unsupported 5-cation-layer (111) slab cleaved from ferroelectric o-Hf0.5Zr0.5O2 (Pca21), c-axis polarization, plane-by-plane Hf/Zr alternation, top and bottom each with 2 × (2 F in place of one O) per 45 Å² cell
functional: r2SCAN+rVV10
remark: not checked against measurements
polar displacement in the film's middle as a share of the bulk's (along the bulk's direction): 78 %
polar displacement of the cations relative to the anions in the film's middle (in-plane magnitude): 0.227 Å
polar displacement of the cations relative to the anions in the film's middle (toward the positive face): 0.063 Å

O vacancy capturing one H in amorphous In-Zn-O (In:Zn = 1:3), -1 charge state, H–Zn bond lengths 1.62 Å and 1.66 Å, shortest H···O distance 2.45 Å
functional: r²SCAN
remark: a learned potential made the glass; this method's wavenumbers just missed their lab check
highest harmonic wavenumber of H: 1668 cm-1
Bader charge of H: -0.42 e

adsorbed HI on NiAl(110) (mixed Al/Ni termination, O precoverage 10.7 nm⁻²), A = 0.94 nm²
functional: optB88-vdW//rev-vdW-DF2
remark: the same calculation in rev-vdW-DF2 missed its lab check on clean surfaces; the surface itself rearranges; an adsorbed state may be short-lived
adsorption energy (negative if bound): -0.31 eV

ZnTe (zinc telluride), Re_Zn defect
functional: r2SCAN+rVV10
distance from the Re atom to its nearest neighbour, Te (charge +1): 2.60 Å
displacement of the Re atom from the lattice site (charge +1): 0.05 Å
distance from the Re atom to its nearest neighbour, Te (charge 0): 2.59 Å
displacement of the Re atom from the lattice site (charge 0): 0.11 Å

electron-impact cracking of RhOBr gas to RhO⁺ + Br + 2e⁻
functional: B2GP-PLYP-D3(BJ)//ωB97X-D3(BJ)
remark: not checked against measurements
thermochemical threshold energy at 0 K: 11.52 eV

amorphous InGaZnO4 (cooled at 270 K/ps), Ga atom (bonded to 5 O; 3.49 Å from the defect) at interstitial H (charge -1; as H on metal; nearest metals Ga at 1.6 Å, Zn at 3.0 Å, In at 3.0 Å, Zn at 3.1 Å and Ga at 3.2 Å)
functional: LAK on r2SCAN geometries
remark: such values missed their lab check; a learned potential made the glass; usually not the lowest form at this charge; includes a lasting rearrangement of the glass
quadrupole coupling C_Q of ⁷¹Ga: -10.1 MHz

free pair of neutral calcium atoms, lowest electronic state found, relative to the separated-atom limit
functional: scalar-relativistic PBE0
remark: not checked against measurements
interaction energy (1.8 Å apart): 6.908 eV
interaction energy (2 Å apart): 4.181 eV
interaction energy (2.2 Å apart): 2.809 eV
interaction energy (2.4 Å apart): 2.028 eV
interaction energy (2.6 Å apart): 1.535 eV
interaction energy (2.8 Å apart): 0.983 eV

a (100) superlattice of rutile TiO2 and GeO2, 2 and 2 cation planes in turn, stress-free, space group Pmn21, the ideal rutile cell's axes
functional: r2SCAN+rVV10
remark: not checked against measurements
lattice constant a: 4.507 Å
lattice constant b: 4.497 Å
lattice constant c: 2.908 Å
volume per formula unit: 29.47 Å³

the reaction Al(CH3)Br* → Al(CH3)* + Br* on Mo(111)
functional: harmonic transition-state theory on r2SCAN+rVV10//rev-vdW-DF2
remark: the same calculation in rev-vdW-DF2 missed its lab check on barriers
log10 of the forward rate constant in s⁻¹ (200 °C): 10.7
log10 of the forward rate constant in s⁻¹ (300 °C): 11.0
log10 of the forward rate constant in s⁻¹ (400 °C): 11.2
log10 of the backward rate constant in s⁻¹ (300 °C, per site at unit coverages): 6.7

(0001) face of graphite, one impact of a neutral 66 eV Ar atom, incidence ⊥ surface, two top-layer C atoms 0.70 and 0.72 Å off the incident axis, slab T = 0 K, depth from the top host atom (+ below, − above)
functional: r2SCAN molecular dynamics
remark: one trajectory, not a mean
distance from the projectile to its nearest atom (at 0.7 fs): 3.39 Å
distance from the projectile to its nearest atom (at 4.4 fs): 2.76 Å
distance from the projectile to its nearest atom (at 8 fs): 2.15 Å
distance from the projectile to its nearest atom (at 11.9 fs): 1.61 Å
distance from the projectile to its nearest atom (at 15.5 fs): 1.34 Å
distance from the projectile to its nearest atom (at 16.5 fs): 1.33 Å

2×1-reconstructed Si(100) with both atoms of each dimer terminated by one H apiece, MoCl5 adsorbed, supercell area of 1.18 nm²
functional: HSE06-D3(BJ)//r2SCAN+rVV10
remark: not checked against measurements
molecular adsorption energy (negative if bound): -0.99 eV

gaseous (diethylamino)silane (SiH3(NEt2)), N atom (bonded to 2 C and Si), one molecule in free space
functional: r2SCAN ΔSCF on r2SCAN+rVV10 geometries
core-level N 1s binding energy (from the vacuum level, calibrated to one measured line): 403.96 eV
core-level N 1s binding-energy shift (relative to N bonded to 3 H in gaseous NH3): -1.56 eV
initial-state part of the N 1s shift (relative to N bonded to 3 H in gaseous NH3): 0.15 eV
final-state (screening) part of the N 1s shift (relative to N bonded to 3 H in gaseous NH3): -1.71 eV

bare bixbyite In2O3(111), top In atom (originally bonded to 5 O) carrying 3 Cl and 2 N2H4 (the surface has 3 H on its O atoms), 1.78 nm² cell
functional: r2SCAN+rVV10
remark: a state may be metastable
Bader charge of the In atom: 1.77 e
total Bader charge of the ligands: -1.71 e
outward displacement of the In atom: 2.62 Å
length of the In atom's shortest bond to the surface: 2.18 Å
number of the In atom's remaining bonds to the surface: 1

wurtzite-type GaN with lithium substituted on 8.33% and silicon on 16.7% of the cation sites, zero pressure, one Ga36Si8Li4N48 SQS
functional: r2SCAN+rVV10
volume per cation site: 21.74 Å³
c/a ratio: 1.628
mean internal parameter u: 0.3761

gas-phase reaction ZnBr2 → ZnBr + Br
functional: a collision-limit estimate on ωB97M-V//PBE0-D3(BJ)
remark: not checked against measurements
log10 of an upper bound on the high-pressure rate constant in s⁻¹ (200 °C): -23.4
log10 of an upper bound on the high-pressure rate constant in s⁻¹ (300 °C): -16.4
log10 of an upper bound on the high-pressure rate constant in s⁻¹ (400 °C): -11.4

AlN (aluminum nitride), Co_Al defect, zero charge, 4 unpaired e⁻, directional avg.
functional: HSE06 (partly with r2SCAN force constants) + T-matrix and Boltzmann transport
remark: the same calculation in r2SCAN missed its lab check; leaves out scattering by the defect's spin or reorientation
lattice thermal conductivity at 300 K (1e17 defects/cm³): 339 W/(m K)
lattice thermal conductivity at 300 K (1e18 defects/cm³): 333 W/(m K)
lattice thermal conductivity at 300 K (1e19 defects/cm³): 291 W/(m K)
lattice thermal conductivity at 300 K (1e20 defects/cm³): 175 W/(m K)
lattice thermal conductivity at 300 K (1e21 defects/cm³): 68.7 W/(m K)

hydrolytic cleavage of the silicon–nitrogen bond of the SiBN model compound Si(OH)3-NHBH2 by H2O in an aqueous medium, 3 additional explicit water molecules, pure water, associative mechanism
functional: DLPNO-CCSD(T)/CBS//B3LYP-D4 plus ωB97M-V/SMD solvation
remark: this method missed its lab check
Gibbs energy of the reactant complex relative to the separated reactants (25 °C): 15.1 kJ/mol
Gibbs energy of the intermediate relative to the separated reactants (adduct, 25 °C): 103.0 kJ/mol
Gibbs energy of the second transition state relative to the separated reactants (Si-N breaks and H transfer, 25 °C): 118.5 kJ/mol
Gibbs energy of the product complex relative to the separated reactants (25 °C): -26.4 kJ/mol

2D Ga2Se3 monolayer of the α-In2Se3 structure type, with -4% biaxial strain applied, after relaxing an initially polar structure, 4-fold metal sites below 6-fold metal sites
functional: LDA
remark: not checked against measurements
valence band maximum relative to the vacuum above: -5.751 eV
conduction band minimum relative to the vacuum above: -4.967 eV

3R-indium monoselenide, Ru_i defect
functional: HSE06
distance from the Ru atom to its nearest neighbour, Se (charge +1): 2.73 Å

an isolated pair of neutral Si and Zn atoms, lowest electronic state found, positive if the Zn end is positive
functional: scalar-relativistic r2SCAN
dipole moment (0.2 Å apart): 0.52 D
dipole moment (0.25 Å apart): -5.45 D
dipole moment (0.3 Å apart): -4.01 D
dipole moment (0.35 Å apart): -0.26 D
dipole moment (0.4 Å apart): 0.90 D
dipole moment (0.45 Å apart): 1.23 D

amorphous Ga-Zn oxide (Ga:Zn = 1:2), random atom, defect-free
functional: HSE06 ΔSCF on r2SCAN geometries
remark: not checked against measurements; a learned potential made the glass
core-level Zn 2p binding-energy shift (relative to its element's mean in the defect-free film, lowest of 4 sites): -0.03 eV
core-level Zn 2p binding-energy shift (relative to its element's mean in the defect-free film, highest of 4 sites): 0.35 eV
scatter (1σ) of the core-level Zn 2p binding-energy shift (over 4 sites): 0.18 eV

elementary step O2* → 2O* on Rh(111) with an O precoverage of 9.9 × 10¹⁴ atoms/cm², A = 1.01 nm²
functional: harmonic transition-state theory on RPBE//rev-vdW-DF2
remark: the layer rearranges into a higher form than its reference, and a lower one may exist; the search may have missed a lower arrangement of the layer; the reactant is unbound in this method, so this means little
log10 of the forward rate constant in s⁻¹ (200 °C): 5.2
log10 of the forward rate constant in s⁻¹ (300 °C): 6.6
log10 of the forward rate constant in s⁻¹ (400 °C): 7.5

gaseous SiF(OMe), name: fluoro(methoxo)silicon
functional: ωB97M-V without VV10//ωB97X-D3(BJ)
dipole moment: 1.34 D

bixbyite scandia, As_i defect
functional: DD-RSH-CAM
remark: a lower state may be missing; the guest may have taken a host atom's site; a further charge may be stable; this method missed its lab check
lowest stable charge: -3 e

antipolar orthorhombic (Pbca) HfO2 with Ge on 18.8% of the cation sites, stress-free, one quasi-random Hf26Ge6O64 cell
functional: r2SCAN+rVV10
remark: not checked against measurements
shortest edge of the pseudocubic cell: 4.959 Å
middle edge of the pseudocubic cell: 5.023 Å
longest edge of the pseudocubic cell: 5.166 Å

polar Pca2₁ ZrO2 containing Pb on 3.12% of cation sites together with compensating O-site vacancies on 1.56% of O sites, zero pressure, one Zr31PbO63 SQS
functional: HSE06 on r2SCAN+rVV10 geometries
remark: not checked against measurements
calculated band gap (counting any defect levels): 4.17 eV

a single Co adatom on Au(111)
functional: transition-state theory on RPBE with r2SCAN+rVV10's prefactor
remark: the same calculation in r2SCAN+rVV10 missed its lab check on barriers
rate per path of hopping in the easiest direction (25 °C): 1.3e+11 s⁻¹

pristine amorphous Al2O3, reaction SiMe3(NMe2) → SiC4H12N* + CH3* (SiMe3(NMe2) = (dimethylamino)trimethylsilane), supercell area of 1.11 nm²
functional: ωB97M-V//r2SCAN+rVV10
remark: not checked against measurements; one patch of a glass that a learned potential made
reaction energy (from the separated reactants to the adsorbed products): -2.65 eV

amorphous In-Ga-Zn oxide (In:Ga:Zn = 1:1:4), O atom (neighbours Ga at 1.85 Å (which has 4 O), Zn at 1.90 Å (4 O), Zn at 1.97 Å (4 O)), defect-free, quenched sample 2, 1 eV broadening, energy scale calibrated to ZnO's measured peak
functional: LAK with a full core hole on r2SCAN geometries
remark: not checked against measurements; a learned potential made the glass
peak cross-section of the O K-edge absorption (1st of 2 peaks): 1.45 Mb
peak cross-section of the O K-edge absorption (2nd of 2 peaks): 0.49 Mb

gas-phase HfCl3⁺ production via e⁻ + Hf(SiCl3)Cl3 → HfCl3⁺ + SiCl3 + 2e⁻
functional: ωB97M-V//ωB97X-D3(BJ)
remark: not checked against measurements
thermochemical threshold energy at 0 K: 10.58 eV

amorphous SiO2 with 4.1 OH per nm², Co atom (in a molecule with no bond to the surface; bonded to 7 C) of intact adsorbed CoCp(CO)2, coverage 0.69 per nm²
functional: r2SCAN+rVV10
remark: one small patch, and a learned potential made the glass; the surface is metastable, as it has a lower form
shortest bond length Co-C: 1.71 Å
longest bond length Co-C: 2.10 Å
height above the adsorbate-free surface's top heavy atom: 0.5 Å

Ag replacing one Pd atom in isolated 1L pentagonal PdSe2
functional: HSE06
remark: such sites, shapes and spins missed their lab check
net spin moment (charge -1): 0.0 μB
distance from the Ag atom to its nearest neighbour, Se (charge -1): 2.67 Å
Bader charge of the Ag atom (charge -1): 0.34 e